At the DFT-r2SCAN level, LaIrIn2 intermetallic (Cmcm) shows a field gradient's asymmetry (La) of 0.46, a field gradient Vzz (Ir) of 30.0 ×10²¹ V/m² and a field gradient's asymmetry (Ir) of 0.25.